Computed values

DFT (r2SCAN) gives ordered MgCuSn₀.₇₅Ge₀.₂₅ (P4̄3m) a ΔHf of -0.17 eV per atom.

DFT (r2SCAN) predicts that a (100)-oriented surface of Ca₆PbN₂Se (Fm3̄m) (remark: may be polar) has a surface formation energy of 0.89 J/m².

DFT (r2SCAN) gives a (112̄0)-oriented surface of BaLaSbTe (R3m) a surface formation energy of 0.72 J/m².

a learned potential, quasi-harmonic to first order, on a structure that the potential relaxed and DFT didn't predicts that SrRh₂O₄ (Pnma) has a direction-averaged linear CTE at 300 K (MLIP) of 6.5 ppm/°C, a MLIP-predicted mean CLTE, 300 K to 1000 K of 8.0 ppm/°C, an average Grüneisen parameter at 300 K from a machine-learning potential of 1.37, a constant-volume temperature derivative of pressure at 300 K from a machine-learned force field of 3.75 MPa/K, a lattice thermal expansion coefficient (1/a)(da/dT) at 300 K with an ML potential of 10.0 ppm/°C and a b-axis CTE at 300 K (ML potential) of 4.0 ppm/°C.

r2SCAN+rVV10 gives PtSiS (Pbca) a largest eigenvalue of κ_lat (r2SCAN, phonon BTE, T = 300 K) of 39.71 W m⁻¹ K⁻¹.

DFT (r2SCAN) predicts that Zr3C2N (P-3m1) has a r2SCAN electron-phonon resistivity at 300 K in the lowest-resistivity direction of 10.50 uOhm cm, a resistivity anisotropy ρ_max/ρ_min (r2SCAN) of 1.72, a ρph(77 K) from Ziman's formula with r2SCAN of 0.70 uOhm cm, a temperature coefficient of the phonon-limited resistivity at 300 K of 0.496 % per K, a τ_Drude (300 K, r2SCAN) of 15.1 fs and an intraband plasma energy at the r2SCAN level of 5.16 eV.

Boltzmann equation in PET-OMat, on a structure that the potential relaxed and DFT didn't predicts that SrCaCo2N2 (Pmmm) (temperature: 300) (remark: without scattering by spins) has a MLIP-BTE ⟨κ_lat⟩ at 300 K of 24.44 W m⁻¹ K⁻¹, a largest eigenvalue of the κl tensor at 300 K (MLIP + BTE) of 57.40 W m⁻¹ K⁻¹, a lattice thermal conductivity along the least conductive direction at 300 K (BTE, machine-learned potential) of 6.96 W m⁻¹ K⁻¹, a lattice thermal conductivity anisotropy ratio κ_max/κ_min at 300 K (BTE, machine-learned potential) of 8.25, an orientation-averaged phonon thermal conductivity at 300 K excluding phonon-isotope scattering (BTE with MLIP force constants) of 24.81 W m⁻¹ K⁻¹ and an aa component of the lattice thermal conductivity tensor at 300 K (phonon Boltzmann equation, ML interatomic potential) of 6.96 W m⁻¹ K⁻¹.

Meep, on r2SCAN with the gap of HSE06 gives MgGa₂N₂ (R3̄m) (gap: HSE06, wavelength: 225, period: 100, width: 30, height: 150) a wire grid polariser extinction ratio (ER) at 225 nm of 33.8 dB and a TM transmittance of the wire grid at 225 nm of 28 %.

DFT (r2SCAN) predicts that NaW₃O₈ (Pmma) has a net magnetic moment μ of 0.00 μB per atom.

DFT (r2SCAN) gives Mg2ZrAlB8 (P6/mmm) an atomic volume of 9.5 Å³ per atom.

Boltzmann equation in PET-MAD, on a structure that the potential relaxed and DFT didn't predicts that TiSn₇O₁₆ (Cmmm) (temperature: 300) has a τ_4ph⁻¹/τ_tot⁻¹ for heat-carrying phonons at T = 300 K (machine-learned potential, Boltzmann equation) of 4.0 %, a MFP below which phonons contribute 50% of κ_lat at 300 K (ML potential, BTE) of 67.3 nm, an aa component of the lattice thermal conductivity tensor at 300 K (phonon Boltzmann equation, ML interatomic potential) of 23.39 W m⁻¹ K⁻¹, a κL along b at 300 K (BTE, MLIP) of 21.04 W m⁻¹ K⁻¹ and a c-axis lattice thermal conductivity at 300 K from the Boltzmann transport equation with a machine-learned potential of 28.07 W m⁻¹ K⁻¹.

DFT (r2SCAN) predicts that PbNb₂O₆ (Pbcn) has a net magnetic moment μ of 0.00 μB per atom.